SOGGA run on rhombohedral Al2YSc2N5 in R3m, under biaxial strain of +3% in the (0001) plane finished: cell volume per atom = 11.1 Å³/atom
SevenNet-0 (machine-learned potential) run on Ca6MgCd3In2 in I4mm finished: cell volume per atom = 29.1 Å³/atom